* CaAuZn2Ge in I4mm: optB88-vdW E_form -0.50 eV atom⁻¹
* Y4Ir2AgAuC2 in I4/mmm: vdW-DF-cx (remark: doubtful: it includes the strain energy of another functional's geometry) E_form -0.66 eV atom⁻¹
* Ag2Al2STe2Se in C2: LDA (remark: doubtful: it includes the strain energy of another functional's geometry) E_form -0.45 eV atom⁻¹
* In2Al4P3Sb3 in P3m1: LDA (remark: doubtful: it includes the strain energy of another functional's geometry) E_form -0.22 eV atom⁻¹
* Hf8Pd in I4/mmm: BLYP (remark: doubtful: it includes the strain energy of another functional's geometry) E_form -0.07 eV atom⁻¹
* MgZnSe2 in Pmc21: HSE06 E_form -1.13 eV atom⁻¹
* In4AlP4Bi in Imm2: PET-OMat-S (machine-learned potential) E_form -0.20 eV atom⁻¹
* Fr2CuAgS3O in Cm: PBEsol E_form -0.56 eV atom⁻¹
* CaSnF6 in Fm-3m: r2SCAN E_form -3.32 eV atom⁻¹
* TlBiSTe in R3m: r2SCAN E_form -0.42 eV atom⁻¹
* Cd3HgS2Se2 in R3m: rVV10 (remark: doubtful: it includes the strain energy of another functional's geometry) E_form -0.48 eV atom⁻¹
* LiPbP in P4/nmm: PET-OMAD-S+D3(BJ) (machine-learned potential) E_form -0.32 eV atom⁻¹
* NbVF6 in I4/mmm: WC (remark: doubtful: it includes the strain energy of another functional's geometry) E_form -2.90 eV atom⁻¹
* Mo3W2Ru in P4/mmm: PBEsol E_form 0.12 eV atom⁻¹
* Heusler MnRh2Al: OFR2 E_form -0.70 eV atom⁻¹
* ZrSi2C3 in Pmm2: LDA (remark: doubtful: it includes the strain energy of another functional's geometry) E_form 0.00 eV atom⁻¹
* Ga2Al2P3Sb in R3m: HSE06 E_form -0.46 eV atom⁻¹
* TiAlC2 in P-6m2: PET-OMat-S (machine-learned potential) E_form -0.07 eV atom⁻¹
* Nb6WPt in I4/mmm: optB88-vdW (remark: doubtful: it includes the strain energy of another functional's geometry) E_form -0.17 eV atom⁻¹
* SnPbHgO2Cl2 in Cm: mBEEF E_form -1.06 eV atom⁻¹
* ZrCuPdAu in Pmmm: MACE-MPA-0 (machine-learned potential) (remark: doubtful: it relaxed to a cell whose proportions differ from the given one's by over 8%) E_form -0.29 eV atom⁻¹
* CuZn2BS4 in I-4: LDA E_form -0.73 eV atom⁻¹
* KMgAsCl6 in P312: PBEsol+D3 E_form -1.51 eV atom⁻¹
* MgHgI2 in P63/mmc: vdW-DF3-opt2 E_form -0.97 eV atom⁻¹